[r2SCAN-D4//ωB97X-D3(BJ)] intermediate of the gas-phase ligand exchange Ni(CH2CHCH2)Cp + BH3 → NiHCp + BH2CH2CHCH2, singlet spin state, old bonds retained alongside the new (remark: not checked against measurements): relative enthalpy at 298 K (vs. separated reactants) = -95.1 kJ/mol
[ωB97M-V//ωB97X-D3(BJ)] the reactant complex of the gas-phase protolysis Ir(CH2CHCH2)(CO)3 + HCOOH → Ir(HCOO)(CO)3 + CH3CHCH2, singlet (remark: not checked against measurements): relative enthalpy at 298 K (vs. separated reactants) = -24.6 kJ/mol
[r2SCAN-D4//ωB97X-D3(BJ)] product complex of the gas-phase abstraction Ir(MeCp)(chd) + O → Ir(cyclo[C(CH2)CHCHCHCH])(chd) + OH, triplet; chd: 1,3-cyclohexadiene (remark: not checked against measurements): relative enthalpy at 298 K (vs. separated reactants) = -195.7 kJ/mol
[PBE0-D3(BJ)//ωB97X-D3(BJ)] the reactant complex of the gas-phase reaction CoCp(CO) + Si(OH)(OSiH3)3 → CoH(OSi(OSiH3)3)Cp(CO), triplet; second reactant: a molecular model of a lone silanol; surface modeled: silica (remark: not checked against measurements): relative enthalpy at 298 K (vs. separated reactants) = -42.2 kJ/mol